Relaxed structures from a DFT study of Cl on C's site next to Sc on Si's site in SiC (P63mc)

They can include metastable forms and reference structures, such as a clean host or a free molecule. Learned potentials proposed many of the starting structures, and made any amorphous part.

A periodic cell (C199ClScSi199), relaxed in HSE06:
400
Lattice="15.3638 0 0 -7.6819 13.3055 0 0 0 20.1123" pbc="T T T"
Si 6.146 0.001 0.002
Si 9.219 0 0.002
Si -1.534 2.661 0
Si 1.536 2.661 -0.001
Si 4.61 2.66 0.002
Si 7.682 2.661 0.003
Si 10.755 2.66 0.002
Si -3.071 5.323 0.002
Si 0.001 5.323 0.001
Si 3.072 5.323 0.001
Si 6.147 5.322 0.002
Si 9.217 5.321 0.002
Si -1.536 7.983 0
Si 1.536 7.982 0.001
Si 4.609 7.983 -0.001
Si 0 10.642 0.002
Si 3.074 10.642 0
C 0 0 1.881
C 3.071 -0.001 1.879
C 6.145 0.002 1.888
C 9.218 0.003 1.889
C 12.293 -0.001 1.88
C -1.535 2.662 1.883
C 1.536 2.662 1.882
C 4.611 2.66 1.888
C 7.681 2.661 1.889
C 10.752 2.66 1.889
C -3.072 5.324 1.885
C 0 5.323 1.886
C 3.072 5.323 1.884
C 6.147 5.321 1.888
C 9.216 5.321 1.888
C -4.608 7.984 1.881
C -1.537 7.983 1.885
C 1.535 7.983 1.886
C 4.608 7.983 1.882
C 7.682 7.985 1.879
C -6.146 10.644 1.881
C -3.073 10.643 1.881
C -0.001 10.643 1.885
C 3.073 10.643 1.883
C 6.146 10.644 1.881
Si 0 1.773 2.51
Si 3.069 1.772 2.507
Si 6.149 1.776 2.522
Si 9.214 1.777 2.523
Si 12.294 1.772 2.508
Si -1.536 4.436 2.513
Si 1.535 4.435 2.513
Si 4.607 4.437 2.512
Si 7.682 4.431 2.522
Si 10.757 4.436 2.512
Si -3.073 7.097 2.513
Si -0.001 7.097 2.515
Si 3.072 7.097 2.513
Si 6.146 7.1 2.507
Si 9.218 7.101 2.507
Si -4.61 9.758 2.51
Si -1.537 9.757 2.513
Si 1.536 9.757 2.513
Si 4.61 9.758 2.51
Si 7.682 9.759 2.51
Si -6.147 12.418 2.51
Si -3.077 12.417 2.507
Si 0 12.416 2.512
Si 3.076 12.417 2.508
Si 6.146 12.418 2.511
C 0 1.772 4.398
C 3.065 1.77 4.394
C 6.149 1.777 4.423
C 9.212 1.778 4.424
C 12.296 1.77 4.393
C -1.537 4.436 4.403
C 1.535 4.435 4.404
C 4.606 4.437 4.401
C 7.681 4.431 4.423
C 10.756 4.437 4.4
C -3.074 7.098 4.404
C -0.001 7.097 4.406
C 3.072 7.097 4.404
C 6.145 7.105 4.394
C 9.217 7.105 4.393
C -4.612 9.759 4.399
C -1.538 9.757 4.404
C 1.535 9.757 4.403
C 4.611 9.759 4.398
C 7.681 9.76 4.4
C -6.148 12.417 4.4
C -3.081 12.415 4.393
C -0.001 12.416 4.4
C 3.079 12.416 4.393
C 6.146 12.418 4.4
Si -0.001 -0.001 5.023
Si -1.534 2.66 5.02
Si 1.531 2.66 5.022
Si 4.594 2.659 5.01
Si 10.767 2.659 5.012
Si -3.072 5.324 5.027
Si -0.002 5.323 5.027
Si 3.07 5.324 5.027
Si 6.14 5.336 5.01
Si 9.222 5.337 5.01
Si -4.61 7.987 5.022
Si -1.537 7.984 5.027
Si 1.535 7.984 5.027
Si 4.608 7.988 5.022
Si 7.681 7.989 5.02
Si -6.147 10.645 5.023
Si -3.077 10.643 5.022
Si -0.001 10.643 5.027
Si 3.075 10.643 5.02
Si 6.146 10.646 5.023
Si -4.614 13.303 5.02
Si -1.547 13.295 5.01
Si 1.545 13.296 5.012
Si 4.612 13.304 5.022
Si 7.68 2.662 5.074
C -1.529 2.659 6.9
C 1.526 2.658 6.905
C 4.573 2.653 6.884
C 10.786 2.654 6.884
C -3.072 5.325 6.912
C -0.002 5.323 6.912
C 3.069 5.325 6.914
C 6.134 5.357 6.884
C 9.226 5.358 6.882
C -4.609 7.993 6.906
C -1.538 7.984 6.912
C 1.535 7.984 6.912
C 4.606 7.994 6.905
C 7.681 7.99 6.907
C -3.081 10.64 6.906
C -0.002 10.642 6.912
C 3.078 10.639 6.9
C 6.146 10.646 6.907
C 9.215 10.646 6.909
C -4.616 13.303 6.907
C -1.564 13.281 6.882
C 1.558 13.282 6.884
C 4.612 13.304 6.907
C 7.681 13.304 6.907
C 7.678 2.663 7.032
Si 7.679 0.762 7.51
Si 1.53 0.886 7.539
Si 4.6 0.883 7.529
Si 10.76 0.884 7.539
Si 13.83 0.889 7.538
Si -0.004 3.547 7.541
Si 3.047 3.549 7.541
Si 12.314 3.548 7.543
Si 6.033 3.613 7.511
Si 9.325 3.613 7.51
Si -1.536 6.211 7.544
Si 1.531 6.212 7.543
Si 4.596 6.231 7.541
Si 7.681 6.219 7.529
Si 10.765 6.228 7.542
Si -3.074 8.871 7.539
Si -0.001 8.869 7.544
Si 3.072 8.874 7.541
Si 6.143 8.876 7.539
Si 9.218 8.875 7.539
Si -4.613 11.529 7.539
Si -1.548 11.513 7.542
Si 1.548 11.511 7.543
Si 4.609 11.528 7.538
Si 7.679 11.533 7.54
C 7.675 0.606 9.347
C 9.458 3.695 9.347
C 1.531 0.885 9.431
C 4.606 0.888 9.425
C 10.753 0.888 9.431
C 13.835 0.889 9.423
Sc 7.68 2.662 9.416
C 3.012 3.548 9.432
C 12.35 3.55 9.426
C -0.005 3.55 9.43
C 5.893 3.694 9.353
C -1.533 6.213 9.433
C 1.528 6.214 9.434
C 7.68 6.212 9.425
C 4.579 6.262 9.432
C 10.781 6.26 9.434
C -3.072 8.87 9.43
C -0.002 8.865 9.433
C 3.069 8.873 9.43
C 6.144 8.875 9.431
C 9.218 8.876 9.432
C -4.614 11.529 9.432
C -1.567 11.483 9.434
C 1.564 11.479 9.426
C 4.611 11.524 9.423
C 7.681 11.532 9.432
Si 4.548 2.676 10.026
Si 10.811 2.686 10.038
Si 3.061 5.329 10.048
Si 6.102 5.368 10.026
Si 9.258 5.363 10.029
Si 7.679 7.991 10.048
Si 1.542 13.244 10.038
Si -4.617 13.304 10.048
Si -1.552 13.251 10.029
Si 4.625 13.296 10.046
Si -1.52 2.656 10.069
Si 1.506 2.66 10.054
Si -3.066 5.322 10.053
Si -0.003 5.322 10.055
Si -4.599 8.005 10.053
Si -1.535 7.983 10.054
Si 1.535 7.986 10.055
Si 4.595 8.01 10.054
Si -3.087 10.625 10.053
Si 0.003 10.638 10.053
Si 3.086 10.632 10.069
Si 6.145 10.649 10.056
Si 9.213 10.647 10.054
Si 7.677 13.304 10.056
C 1.518 2.663 11.942
C 4.564 2.669 11.932
Cl 7.682 2.661 11.896
C 10.805 2.721 11.897
C -3.066 5.332 11.943
C -0.004 5.323 11.942
C 3.068 5.325 11.939
C 6.116 5.357 11.932
C 9.234 5.357 11.934
C -4.6 7.995 11.943
C -1.537 7.983 11.941
C 1.534 7.986 11.942
C 4.599 7.998 11.942
C 7.683 7.988 11.941
C -6.144 10.643 11.942
C -3.078 10.631 11.943
C -0.005 10.634 11.943
C 6.154 10.632 11.942
C 1.51 13.232 11.897
C -7.667 13.304 11.942
C -4.613 13.302 11.941
C -1.559 13.275 11.934
C 4.666 13.273 11.906
C -1.53 2.648 11.953
C 3.087 10.645 11.953
Si 12.263 1.723 12.588
Si -0.011 1.772 12.574
Si 3.023 1.768 12.572
Si -1.537 4.421 12.569
Si 1.526 4.436 12.568
Si 4.591 4.446 12.578
Si 10.77 4.439 12.566
Si -3.065 7.096 12.571
Si -0.001 7.097 12.567
Si 3.067 7.104 12.568
Si 6.125 7.142 12.572
Si 9.233 7.134 12.573
Si -4.611 9.758 12.575
Si -1.533 9.75 12.571
Si 1.549 9.765 12.569
Si 4.606 9.768 12.574
Si 7.682 9.762 12.57
Si -6.15 12.416 12.57
Si -3.098 12.386 12.573
Si 0.005 12.403 12.566
Si 6.165 12.407 12.554
Si 3.103 12.468 12.588
Si 5.866 1.62 12.654
Si 7.676 4.754 12.655
Si 9.839 1.416 12.779
C 0.005 1.771 14.468
C 3.067 1.773 14.464
C 6.125 1.764 14.467
C 9.24 1.762 14.496
C 12.312 1.778 14.482
C -1.534 4.435 14.465
C 1.536 4.435 14.462
C 4.608 4.436 14.467
C 10.756 4.433 14.464
C 7.68 4.457 14.467
C -3.072 7.096 14.464
C 0 7.096 14.462
C 3.073 7.097 14.462
C 6.144 7.101 14.464
C 9.221 7.102 14.465
C -4.609 9.757 14.466
C -1.536 9.756 14.464
C 1.538 9.755 14.465
C 4.614 9.754 14.468
C 7.684 9.757 14.463
C -6.144 12.416 14.463
C -3.076 12.413 14.465
C 0.002 12.418 14.464
C 3.08 12.398 14.482
C 6.151 12.415 14.455
Si -1.525 2.663 15.093
Si 1.529 2.662 15.087
Si 4.587 2.669 15.102
Si 7.692 2.655 15.061
Si 10.78 2.661 15.113
Si -3.067 5.321 15.084
Si -0.002 5.323 15.083
Si 3.064 5.327 15.086
Si 6.128 5.337 15.102
Si 9.242 5.333 15.099
Si -4.603 7.986 15.088
Si -1.534 7.982 15.083
Si 1.534 7.985 15.083
Si 4.605 7.989 15.087
Si 7.683 7.99 15.087
Si -6.146 10.644 15.085
Si -3.072 10.637 15.088
Si 0.004 10.64 15.084
Si 3.077 10.634 15.093
Si 6.147 10.647 15.082
Si -4.614 13.301 15.087
Si -1.534 13.279 15.099
Si 1.55 13.283 15.113
Si 4.612 13.304 15.083
Si 7.68 13.303 15.082
C 0.001 -0.001 16.97
C 3.073 0 16.971
C -1.53 2.664 16.982
C 1.538 2.662 16.973
C 4.608 2.661 16.976
C 7.68 2.662 16.952
C 10.762 2.664 16.99
C -3.071 5.322 16.972
C 0.001 5.323 16.971
C 3.073 5.322 16.972
C 6.145 5.323 16.976
C 9.219 5.323 16.975
C -4.608 7.983 16.972
C -1.535 7.983 16.97
C 1.537 7.982 16.971
C 4.609 7.981 16.973
C 7.682 7.983 16.971
C -6.145 10.644 16.97
C -3.072 10.644 16.972
C 0.001 10.643 16.972
C 3.073 10.637 16.982
C 6.147 10.644 16.97
C -1.536 13.304 16.975
C 1.537 13.298 16.99
C 4.613 13.303 16.974
Si 1.534 0.887 17.599
Si 4.607 0.884 17.603
Si 7.684 0.886 17.6
Si 10.761 0.883 17.605
Si 13.829 0.887 17.6
Si 3.069 3.55 17.604
Si 6.147 3.547 17.6
Si 9.22 3.547 17.6
Si 0.002 3.55 17.604
Si 12.299 3.55 17.609
Si -1.534 6.209 17.599
Si 1.535 6.21 17.6
Si 4.606 6.211 17.604
Si 7.683 6.212 17.603
Si 10.76 6.21 17.603
Si -3.07 8.869 17.6
Si 0.001 8.869 17.599
Si 3.072 8.868 17.604
Si 6.145 8.872 17.599
Si 9.22 8.871 17.599
Si -4.609 11.53 17.599
Si -1.534 11.527 17.603
Si 1.538 11.523 17.609
Si 4.61 11.53 17.6
Si 7.681 11.532 17.598
C 1.536 0.888 19.489
C 4.609 0.887 19.491
C 7.681 0.89 19.491
C 10.756 0.886 19.495
C 13.829 0.887 19.491
C 3.074 3.548 19.493
C 6.147 3.547 19.49
C 9.215 3.547 19.491
C 12.293 3.549 19.498
C 0.003 3.55 19.493
C -1.536 6.209 19.491
C 1.537 6.209 19.491
C 4.61 6.208 19.493
C 7.682 6.209 19.491
C 10.754 6.208 19.493
C -3.072 8.87 19.49
C 0 8.87 19.491
C 3.072 8.867 19.493
C 6.145 8.87 19.489
C 9.219 8.87 19.489
C -4.609 11.531 19.489
C -1.536 11.532 19.493
C 1.536 11.529 19.498
C 4.61 11.53 19.491
C 7.682 11.531 19.489
Si 0 0 20.11
Si 3.071 -0.001 20.109
Si -4.608 7.984 20.11
Si 7.682 7.985 20.109
Si -6.146 10.645 20.109
Si -3.073 10.643 20.11
Si 6.146 10.645 20.11
Si 4.612 13.304 20.11

A periodic cell (C199ClScSi199, charge +2), relaxed in DD-r2SCAN (15.1% exact exchange):
400
Lattice="15.3472 0 0 -7.6736 13.291 0 0 0 20.0951" pbc="T T T"
Si 0 0 0
Si 3.067 -0.001 0
Si 6.138 0.001 0.004
Si 9.209 0.001 0.004
Si 12.28 -0.001 0
Si -1.534 2.658 0.001
Si 1.533 2.658 0.001
Si 4.604 2.657 0.004
Si 7.673 2.658 0.005
Si 10.742 2.657 0.004
Si -3.068 5.317 0.003
Si 0 5.317 0.002
Si 3.068 5.317 0.003
Si 6.14 5.317 0.004
Si 9.207 5.317 0.004
Si -4.604 7.976 0.001
Si -1.535 7.975 0.002
Si 1.534 7.975 0.002
Si 4.603 7.976 0.001
Si 7.673 7.978 0
Si -6.14 10.633 0
Si -3.07 10.632 0.001
Si 0 10.631 0.003
Si 3.07 10.632 0.001
Si 6.139 10.633 0
C 0 0 1.88
C 3.068 -0.001 1.878
C 6.139 0.003 1.887
C 9.208 0.003 1.887
C 12.279 -0.001 1.878
C -1.534 2.659 1.881
C 1.534 2.659 1.881
C 4.606 2.657 1.887
C 7.673 2.658 1.887
C 10.74 2.657 1.887
C -3.069 5.317 1.883
C 0 5.317 1.884
C 3.068 5.317 1.883
C 6.141 5.315 1.887
C 9.206 5.315 1.887
C -4.603 7.975 1.881
C -1.535 7.975 1.884
C 1.534 7.975 1.884
C 4.603 7.975 1.881
C 7.673 7.977 1.878
C -6.139 10.633 1.88
C -3.07 10.632 1.881
C 0 10.632 1.883
C 3.069 10.632 1.881
C 6.139 10.633 1.88
Si 0 1.771 2.508
Si 3.066 1.77 2.505
Si 6.142 1.774 2.519
Si 9.204 1.774 2.519
Si 12.281 1.77 2.505
Si -1.534 4.431 2.511
Si 1.534 4.431 2.511
Si 4.601 4.432 2.509
Si 7.673 4.426 2.519
Si 10.745 4.432 2.509
Si -3.069 7.089 2.511
Si 0 7.089 2.512
Si 3.069 7.089 2.511
Si 6.139 7.093 2.505
Si 9.208 7.093 2.505
Si -4.605 9.748 2.508
Si -1.535 9.746 2.511
Si 1.535 9.746 2.511
Si 4.605 9.748 2.508
Si 7.673 9.748 2.508
Si -6.14 12.404 2.508
Si -3.073 12.403 2.505
Si 0 12.402 2.509
Si 3.073 12.403 2.505
Si 6.14 12.404 2.508
C 0 1.77 4.396
C 3.063 1.768 4.391
C 6.143 1.775 4.421
C 9.204 1.775 4.421
C 12.284 1.768 4.391
C -1.535 4.43 4.401
C 1.534 4.43 4.401
C 4.602 4.432 4.398
C 7.673 4.426 4.421
C 10.745 4.432 4.398
C -3.07 7.089 4.401
C 0 7.089 4.402
C 3.069 7.089 4.401
C 6.139 7.096 4.391
C 9.208 7.096 4.391
C -4.606 9.748 4.396
C -1.536 9.747 4.401
C 1.535 9.747 4.401
C 4.606 9.748 4.396
C 7.673 9.749 4.397
C -6.141 12.404 4.397
C -3.076 12.402 4.391
C 0 12.403 4.398
C 3.076 12.402 4.391
C 6.141 12.404 4.397
Si 0 -0.001 5.016
Si -1.531 2.657 5.014
Si 1.531 2.657 5.014
Si 4.589 2.656 5.004
Si 10.757 2.656 5.004
Si -3.067 5.318 5.02
Si 0 5.317 5.02
Si 3.067 5.318 5.02
Si 6.133 5.33 5.004
Si 9.213 5.33 5.004
Si -4.604 7.979 5.014
Si -1.535 7.975 5.02
Si 1.534 7.975 5.02
Si 4.603 7.979 5.014
Si 7.673 7.98 5.013
Si -6.14 10.634 5.016
Si -3.073 10.631 5.014
Si 0 10.63 5.02
Si 3.072 10.631 5.014
Si 6.14 10.634 5.016
Si -4.609 13.289 5.013
Si -1.544 13.28 5.004
Si 1.544 13.28 5.004
Si 4.608 13.289 5.013
Si 7.673 2.658 5.062
C -1.526 2.655 6.899
C 1.526 2.655 6.899
C 4.569 2.65 6.88
C 10.778 2.65 6.88
C -3.067 5.318 6.908
C 0 5.317 6.906
C 3.066 5.318 6.908
C 6.128 5.351 6.88
C 9.219 5.351 6.88
C -4.603 7.984 6.899
C -1.535 7.975 6.906
C 1.535 7.975 6.906
C 4.603 7.984 6.899
C 7.673 7.981 6.901
C -6.141 10.634 6.903
C -3.077 10.627 6.899
C 0 10.63 6.908
C 3.077 10.627 6.899
C 6.14 10.634 6.903
C -7.674 13.289 6.903
C -4.609 13.288 6.901
C -1.559 13.265 6.88
C 1.559 13.265 6.88
C 4.609 13.288 6.901
C 7.673 2.658 7.033
Si 7.673 0.75 7.502
Si 1.53 0.885 7.528
Si 4.595 0.881 7.519
Si 10.752 0.881 7.519
Si 13.817 0.885 7.528
Si 0 3.544 7.528
Si 3.043 3.545 7.531
Si 12.304 3.545 7.531
Si 6.02 3.613 7.502
Si 9.326 3.613 7.502
Si -1.532 6.205 7.533
Si 1.531 6.205 7.533
Si 4.59 6.225 7.531
Si 7.673 6.213 7.519
Si 10.756 6.225 7.531
Si -3.07 8.861 7.528
Si 0 8.857 7.533
Si 3.07 8.861 7.528
Si 6.138 8.865 7.528
Si 9.209 8.865 7.528
Si -4.608 11.516 7.528
Si -1.548 11.496 7.531
Si 1.547 11.496 7.531
Si 4.607 11.516 7.528
Si 7.673 11.519 7.529
Sc 7.673 2.658 9.348
C 7.673 0.602 9.358
C 1.53 0.884 9.423
C 4.603 0.886 9.418
C 10.744 0.886 9.418
C 13.817 0.884 9.423
C 0 3.547 9.421
C 3.012 3.543 9.425
C 12.334 3.543 9.425
C 5.893 3.687 9.358
C 9.454 3.687 9.358
C -1.53 6.206 9.425
C 1.529 6.206 9.425
C 7.673 6.204 9.418
C 4.577 6.253 9.425
C 10.77 6.253 9.425
C -3.067 8.86 9.421
C 0 8.855 9.425
C 3.067 8.86 9.421
C 6.138 8.866 9.423
C 9.208 8.866 9.423
C -4.609 11.516 9.423
C -1.565 11.471 9.425
C 1.564 11.471 9.425
C 4.608 11.516 9.423
C 7.673 11.519 9.424
Si -1.51 2.656 10.039
Si 1.509 2.656 10.039
Si 4.544 2.67 10.015
Si 10.803 2.67 10.015
Si -3.06 5.322 10.037
Si 0 5.317 10.041
Si 3.06 5.322 10.037
Si 6.099 5.363 10.015
Si 9.248 5.363 10.015
Si -4.594 7.998 10.039
Si -1.534 7.974 10.041
Si 1.534 7.974 10.041
Si 4.593 7.998 10.039
Si 7.673 7.984 10.035
Si -3.084 10.612 10.039
Si 0 10.622 10.037
Si 3.084 10.612 10.039
Si 6.143 10.635 10.042
Si 9.204 10.635 10.042
Si -1.555 13.233 10.015
Si 1.555 13.233 10.015
Si -4.612 13.287 10.035
Si 4.612 13.287 10.035
Si 7.673 13.287 10.042
Cl 7.673 2.658 11.834
C 0 0 11.931
C -1.518 2.662 11.929
C 1.518 2.662 11.929
C 4.568 2.662 11.925
C 10.779 2.662 11.925
C -3.07 5.316 11.93
C 0 5.318 11.929
C 3.07 5.316 11.93
C 6.117 5.346 11.925
C 9.229 5.346 11.925
C -4.593 7.988 11.929
C -1.533 7.974 11.929
C 1.533 7.974 11.929
C 4.593 7.988 11.929
C 7.673 7.981 11.93
C -6.139 10.633 11.931
C -3.075 10.617 11.929
C 0 10.633 11.93
C 3.075 10.617 11.929
C 6.139 10.633 11.931
C -4.61 13.288 11.93
C -1.55 13.258 11.925
C 1.549 13.258 11.925
C 4.609 13.288 11.93
Si 0 1.768 12.566
Si 3.014 1.765 12.565
Si 12.333 1.765 12.565
Si -1.529 4.434 12.561
Si 1.528 4.434 12.561
Si 4.586 4.441 12.578
Si 10.761 4.441 12.578
Si -3.064 7.092 12.561
Si 0 7.089 12.559
Si 3.063 7.092 12.561
Si 6.117 7.141 12.565
Si 9.23 7.141 12.565
Si -4.608 9.749 12.566
Si -1.535 9.74 12.561
Si 1.535 9.74 12.561
Si 4.607 9.749 12.566
Si 7.673 9.757 12.561
Si -6.148 12.4 12.561
Si -3.104 12.361 12.565
Si 0 12.385 12.578
Si 3.103 12.361 12.565
Si 6.147 12.4 12.561
Si 5.834 1.596 12.661
Si 9.513 1.596 12.661
Si 7.673 4.782 12.661
C 0 7.089 14.449
C 0 1.771 14.453
C 3.062 1.771 14.452
C 6.121 1.762 14.456
C 9.225 1.762 14.456
C 12.284 1.771 14.452
C -1.534 4.43 14.451
C 1.534 4.43 14.451
C 4.602 4.432 14.459
C 10.744 4.432 14.459
C 7.673 4.451 14.456
C -3.069 7.09 14.451
C 3.069 7.09 14.451
C 6.136 7.095 14.452
C 9.21 7.095 14.452
C -4.606 9.748 14.453
C -1.536 9.746 14.451
C 1.535 9.746 14.451
C 4.605 9.748 14.453
C 7.673 9.749 14.45
C -6.141 12.404 14.45
C -3.074 12.4 14.452
C 0 12.403 14.459
C 3.074 12.4 14.452
C 6.14 12.404 14.45
Si 0 -0.001 15.077
Si -1.527 2.662 15.08
Si 1.526 2.662 15.08
Si 4.575 2.67 15.098
Si 7.673 2.658 15.06
Si 10.772 2.67 15.098
Si -3.059 5.323 15.08
Si 0 5.319 15.075
Si 3.058 5.323 15.08
Si 6.114 5.336 15.098
Si 9.233 5.336 15.098
Si -4.597 7.98 15.08
Si -1.533 7.973 15.075
Si 1.532 7.973 15.075
Si 4.597 7.98 15.08
Si 7.673 7.984 15.081
Si -6.14 10.634 15.077
Si -3.071 10.624 15.08
Si 0 10.62 15.08
Si 3.071 10.624 15.08
Si 6.14 10.634 15.077
Si -4.613 13.286 15.081
Si -1.539 13.26 15.098
Si 1.539 13.26 15.098
Si 4.612 13.286 15.081
C 7.673 2.658 16.932
C 0 0 16.956
C 3.068 0 16.957
C 6.137 -0.001 16.963
C 9.209 -0.001 16.963
C 12.278 0 16.957
C -1.535 2.659 16.958
C 1.534 2.659 16.958
C 4.602 2.658 16.963
C 10.745 2.658 16.963
C -3.069 5.317 16.958
C 0 5.317 16.956
C 3.068 5.317 16.958
C 6.138 5.319 16.963
C 9.209 5.319 16.963
C -4.604 7.975 16.958
C -1.535 7.975 16.956
C 1.534 7.975 16.956
C 4.603 7.975 16.958
C 7.673 7.976 16.957
C -6.139 10.633 16.956
C -3.069 10.632 16.958
C 0 10.632 16.958
C 3.069 10.632 16.958
C 6.139 10.633 16.956
Si 1.532 0.886 17.588
Si 4.599 0.883 17.594
Si 7.673 0.884 17.588
Si 10.748 0.883 17.594
Si 13.815 0.886 17.588
Si 0 3.547 17.589
Si 3.063 3.547 17.594
Si 6.137 3.546 17.588
Si 9.21 3.546 17.588
Si 12.283 3.547 17.594
Si -1.533 6.204 17.589
Si 1.532 6.204 17.589
Si 4.598 6.206 17.594
Si 7.673 6.209 17.594
Si 10.748 6.206 17.594
Si -3.068 8.86 17.589
Si 0 8.858 17.589
Si 3.067 8.86 17.589
Si 6.137 8.863 17.588
Si 9.209 8.863 17.588
Si -4.606 11.517 17.588
Si -1.535 11.512 17.594
Si 1.535 11.512 17.594
Si 4.605 11.517 17.588
Si 7.673 11.519 17.588
C 1.534 0.887 19.473
C 4.604 0.886 19.476
C 7.673 0.889 19.472
C 10.743 0.886 19.476
C 13.813 0.887 19.473
C 0 3.546 19.474
C 3.07 3.544 19.477
C 6.141 3.543 19.472
C 9.206 3.543 19.472
C 12.277 3.544 19.477
C -1.535 6.203 19.475
C 1.534 6.203 19.475
C 4.604 6.202 19.477
C 7.673 6.203 19.476
C 10.742 6.202 19.477
C -3.069 8.86 19.474
C 0 8.861 19.475
C 3.068 8.86 19.474
C 6.138 8.861 19.473
C 9.209 8.861 19.473
C -4.604 11.519 19.473
C -1.535 11.52 19.477
C 1.534 11.52 19.477
C 4.604 11.519 19.473
C 7.673 11.519 19.473
